Simulation summary

Within rev-vdW-DF2, EtCp adsorbed on Ru(0001) (remark: this method missed its lab check) is found to have a ΔEf [CH4(g)/H2(g) reference] of 4.53 eV.

Within r²SCAN + transition-state theory with a kT/h prefactor, V_O near the a-Al2O3/a-SiO2 interface (5.2 Å into the amorphous Al2O3 from interface 1, total charge +1, reaction: H in the O vacancy → the vacancy + H on a nearby anion) (remark: one path at one site in one model; not checked against measurements) is found to have a common logarithm of the forward rate coefficient in s⁻¹, with zero-point correction, at 125 °C of -29.0 and a common logarithm of the forward rate coefficient in s⁻¹, with zero-point correction, at 400 °C of -11.6.

Within RPBE//rev-vdW-DF2, the (111) surface of Ni2Si [Pnma] (outer planes as cut: Ni/Ni/Ni/Ni at depths of 0.0/0.1/0.3/0.4 Å, axes: 5.0 × 3.7 × 7.0 Å) (remark: not checked against measurements) is found to have a work function Φ of 4.45 eV. When Ni2Si (Pnma) is measured, the work function is 4.94 eV.

Within RPBE on rescaled r²SCAN geometries, a freestanding 1.23-nm-thick (100)-oriented thin film of silver [Fm-3m] (6 atomic layers) is found to have a density of states at the Fermi level of 0.268 states/(eV atom).

Within optB88-vdW//rev-vdW-DF2, the reaction cyclo[CCCCHCHCH]* → CCHCHCHCC* on Si-terminated tetragonal WSi2(112) (remark: not checked against measurements) is found to have a reaction energy with each species adsorbed separately of 0.90 eV.

Atomic site-swapping disorder in tantalum disilicide [P6222] (long-range order parameter 0.90, where 1 is ordered and 0 random) was studied in PBEsol, where its typical spacing from one tantalum atom to the closest other tantalum atom equals 3.19 Å, its typical interatomic distance from tantalum to the closest silicon atom equals 2.60 Å and its typical spacing from one silicon atom to the closest other silicon atom equals 2.55 Å.

Within r2SCAN, N on Ge's site next to Si on Ge's site in diamond-cubic Ge [Fd-3m] (net spin 0 μB at charge +1 and 1 μB at charge 0) (remark: one charge would lose its carrier to a band; from an extrapolated curve; such values missed their lab check) is found to have a Franck–Condon energy EFC in final charge state +1, from the ground-state geometry of initial charge state 0 of 0.27 eV and a Huang–Rhys factor S for relaxation in charge state +1 from the geometry of charge state 0 of 15.

Within ωB97M-V/SMD//B3LYP-D4, water attack on cluster-modeled SiO2 (Si(OSiH3)2(OCH3)-OSiH3) with Si-O bond rupture in aqueous solution (3 further explicit waters, in pure water, associative path) (remark: this method missed its lab check) is found to have a G(product complex) − G(separated reactants) at 25 °C of 28.5 kJ/mol.